Computed values

| Compound | Space group | System | Functional | Remark | Result |
|---|---|---|---|---|---|
| sapphire (Al2O3) | - | substitutional Rh impurity at the Al site, charge +2, spin 1, about C1 symmetry, nucleus: O with 3 Al at 1.91 to 2.08 Å and 1 Rh at 1.94 Å, 1.94 Å from the atom with the most spin | PBEsol on HSE06 geometries | - | a_iso(¹⁷O) -1.22 MHz; A_dip(¹⁷O) (A∥ = A_iso + 2A_dip) -4.31 MHz; ¹⁷O quadrupolar coupling constant CQ -3.84 MHz; Voronoi spin population of the atom 0.084 electrons |
| monoclinic Ga2O3 | - | pair made of a substitutional Mg impurity at the Ga site and a substitutional Sn impurity at the Ga site, charge +1, spin 1/2, on the Ga site with 6 O at a mean 2.00 Å and the Ga site with 6 O at a mean 2.00 Å, about C1 symmetry, nucleus: O with 3 Ga at 1.85 to 1.93 Å, 2.76 Å from the atom with the most spin | r2SCAN on HSE06 geometries | in a test radical the isotropic part was over 25% off the all-electron value | a_iso(¹⁷O) -6.62 MHz; A_dip(¹⁷O) (A∥ = A_iso + 2A_dip) -8.42 MHz |
| ordered Hf0.5Zr0.5O2 | Pc | pair made of a substitutional La impurity at the Hf site and a substitutional W impurity at the Hf site, polar orthorhombic phase, Hf and Zr in alternate (001) planes, charge -1, spin 1, about C1 symmetry, nucleus: O with 1 W at 2.07 Å, 1 Hf at 2.14 Å and 1 Zr at 2.15 Å, 2.07 Å from the atom with the most spin | PBEsol on HSE06 geometries | - | a_iso(¹⁷O) 2.39 MHz; A_dip(¹⁷O) (A∥ = A_iso + 2A_dip) 1.83 MHz; Voronoi spin population of the atom 0.070 electrons |
| monoclinic HfO2 | - | pair made of a substitutional Mg impurity at the Hf site and a substitutional W impurity at the Hf site, charge -2, spin 1, about C1 symmetry, nucleus: O with 1 W at 1.96 Å, 1 Hf at 1.99 Å and 1 Mg at 2.17 Å, 1.96 Å from the atom with the most spin | HSE06 | - | a_iso(¹⁷O) 0.56 MHz; A_dip(¹⁷O) (A∥ = A_iso + 2A_dip) -3.01 MHz; ¹⁷O quadrupolar coupling constant CQ -2.72 MHz; EFG asymmetry parameter η 0.54; Voronoi spin population of the atom 0.067 electrons; l = 1 component of the spin population in the atom's PAW sphere 0.018 electrons |